Simulation summary

compound	symmetry	system	theory	remark	log₁₀[Φ/(atoms m⁻¹ s⁻¹)] at 100 °C	log₁₀[Φ/(atoms m⁻¹ s⁻¹)] at 400 °C	log₁₀[Φ/(atoms m⁻¹ s⁻¹)] at 800 °C
cubic Ta	No. 229	S_{i} diffusion, under 1 bar each of H2S and H2, as if the solution stayed dilute and no compound formed	RPBE + harmonic transition-state theory on rescaled r2SCAN geometries and vibrations	not checked against measurements	0.8	9.1	13.1